amorphous SiO2 on monolayer MoS2, Mo atom (bonded to 5 S at 2.35 to 2.39 Å; 4.1 Å from the defect's centre; 3.0 Å into the monolayer MoS2 from the other interface) at an S vacancy with added 2 F (charge -1; spin moment 1 μB; 0.7 Å into the monolayer MoS2 from the interface) in a stack
functional: PBEsol ΔSCF on HSE06+D3(BJ) geometries
remark: atoms' shifts narrowly missed their lab check; one small model of the interface; includes a wider rearrangement of the stack; atoms move off their sites
initial-state part of the Mo 3d shift (relative to the mean line inside the monolayer MoS2 without the defect): -0.71 eV
final-state (screening) part of the Mo 3d shift (relative to the mean line inside the monolayer MoS2 without the defect): 0.01 eV